Simulation summary

- CaGa3Ge (Cm): vdW-DF-cx (remark: doubtful: it includes the strain energy of another functional's geometry) E_f -0.3 eV atom⁻¹